First-principles data

C (Fd-3m), Rh on C's site, charge 0, spin 1/2, about C3v symmetry, nucleus: Rh with 12 C at 1.83 to 2.57 Å, part of the defect, 1.83 Å from the atom with the most spin
functional: DFT-HSE06
remark: transition-metal guests' couplings missed their lab check; the orbital term is left out, and may be large
principal ¹⁰³Rh hyperfine value (smallest in size): 28.0 MHz
principal ¹⁰³Rh hyperfine value (middle in size): 28.0 MHz
principal ¹⁰³Rh hyperfine value (largest in size): -81.6 MHz
core-polarization part of the isotropic ¹⁰³Rh hyperfine coupling: 5.41 MHz